Calculated properties

## Se4 Ta1 W1 (Pmma, No. 51), neutral vacant selenium site (Va$_{\mathrm{Se}}$) (next to 2 Ta and 1 W), 24-atom supercell, elemental reference states
r²SCAN+rVV10 results
energy of formation: 2.9 eV

## C3 Ti3 V1 (001) (Cmcm, No. 63), 6.5 Å thick
hybrid DFT (HSE06) results
electron work function: 4.0 eV

## B2 La2 N2 Ni1 Rh1 (P$\bar{4}$m2, No. 115)
hybrid DFT (HSE06) results
stiffness matrix element C33: 295.3 GPa
stiffness matrix element C44: 75.24 GPa
ν$_{H}$: 0.291

## Zr8CN7 (P4/mmm), neutral N vacancy (site 4 of 4), 32-atom cell, from the pure elements
hybrid DFT (HSE06) results
remark: doubtful: it includes the strain energy of another functional's geometry
energy of formation: 3.2 eV